Calculated properties

r2SCAN+U run on K4MnF6 in R-3c, no. 167 finished: effective valence band density of states (300 K) = 1.9e+21 per cm³, valence-band separation E_v1 − E_v2 within the VBM spin channel = 0.00 eV, separation of the valence-band edges of the two spin channels = 2.97 eV
r²SCAN run on GdYV2O8 in I-4m2 finished: effective valence band density of states (300 K) = 3.8e+20 per cm³, valence-band separation E_v1 − E_v2 within the VBM spin channel = 0.02 eV, separation of the valence-band edges of the two spin channels = 0.01 eV
r2SCAN+U+rVV10 run on CsFe2PdBr8 in P1 finished: effective valence band density of states (300 K) = 2.6e+20 per cm³, valence-band separation E_v1 − E_v2 within the VBM spin channel = 0.17 eV, separation of the valence-band edges of the two spin channels = 0.50 eV
r2SCAN+U run on Zn2Mn(PO4)2 in P-1, no. 2 finished: effective valence band density of states (300 K) = 3.4e+20 per cm³, valence-band separation E_v1 − E_v2 within the VBM spin channel = 0.83 eV, separation of the valence-band edges of the two spin channels = 1.07 eV
r2SCAN+rVV10 run on C20H34N2NiO4P2S4 in P-1, no. 2 finished: effective valence band density of states (300 K) = 2.7e+20 per cm³, valence-band separation E_v1 − E_v2 within the VBM spin channel = 0.36 eV, separation of the valence-band edges of the two spin channels = 0.66 eV
r²SCAN run on Ag6CuF8 in C2/m, no. 12 finished: effective valence band density of states (300 K) = 1.1e+21 per cm³, valence-band separation E_v1 − E_v2 within the VBM spin channel = 0.31 eV, separation of the valence-band edges of the two spin channels = 0.36 eV
r2SCAN+U run on SrFe2F6 in C2/m, no. 12 finished: effective valence band density of states (300 K) = 1.3e+21 per cm³, valence-band separation E_v1 − E_v2 within the VBM spin channel = 0.11 eV, separation of the valence-band edges of the two spin channels = 1.80 eV
r²SCAN run on SnNb3(PO4)6 in R3, no. 146 finished: effective valence band density of states (300 K) = 6.3e+20 per cm³
r²SCAN run on double perovskite Ba2CdReO6 finished: effective valence band density of states (300 K) = 8.8e+20 per cm³, valence-band separation E_v1 − E_v2 within the VBM spin channel = 2.44 eV, separation of the valence-band edges of the two spin channels = 2.48 eV
r2SCAN+U run on olivine MnPO4 finished: effective valence band density of states (300 K) = 1.9e+20 per cm³, valence-band separation E_v1 − E_v2 within the VBM spin channel = 0.00 eV, separation of the valence-band edges of the two spin channels = 0.86 eV
r²SCAN run on Ra2GdTaO6 in Fm-3m finished: effective valence band density of states (300 K) = 1.4e+20 per cm³, valence-band separation E_v1 − E_v2 within the VBM spin channel = 0.00 eV, separation of the valence-band edges of the two spin channels = 0.11 eV
r2SCAN+U run on rhombohedral La2CoMnO6 finished: effective valence band density of states (300 K) = 7.2e+19 per cm³, valence-band separation E_v1 − E_v2 within the VBM spin channel = 0.04 eV, separation of the valence-band edges of the two spin channels = 0.19 eV
r2SCAN+U run on Sr2MnTiO6 in Pm-3m, no. 221 finished: effective valence band density of states (300 K) = 1.7e+20 per cm³, valence-band separation E_v1 − E_v2 within the VBM spin channel = 0.00 eV, separation of the valence-band edges of the two spin channels = 0.07 eV
r²SCAN run on NaPuWO4(SO4) in I-4 finished: effective valence band density of states (300 K) = 2.1e+21 per cm³, valence-band separation E_v1 − E_v2 within the VBM spin channel = 0.20 eV, separation of the valence-band edges of the two spin channels = 3.00 eV
r²SCAN run on SmGdV2O8 in I-4m2, no. 119 finished: effective valence band density of states (300 K) = 4.3e+20 per cm³, valence-band separation E_v1 − E_v2 within the VBM spin channel = 0.00 eV, separation of the valence-band edges of the two spin channels = 0.01 eV
r2SCAN+U run on Li2NiMn3O8 in P4332, no. 212 finished: effective valence band density of states (300 K) = 2.1e+21 per cm³, valence-band separation E_v1 − E_v2 within the VBM spin channel = 0.00 eV, separation of the valence-band edges of the two spin channels = 0.50 eV